Calculations on dicobalt hexacarbonyl tert-butylacetylene adsorbed on bare monoclinic HfO2(-111) (coverage 0.76 per nm², intact) with r2SCAN+rVV10 (remark: at best metastable, as a reacted form is lower in r2SCAN+rVV10) yield a shortest bond from adsorbate O to surface Hf of 2.20 Å, a shortest bond from adsorbate C to surface O of 1.32 Å, a largest-magnitude change in Co-C bond length on adsorption (signed) of 0.138 Å, a largest-magnitude change in C-O bond length on adsorption (signed) of 0.131 Å and a largest Δd(Co-Co) on adsorption of 0.025 Å.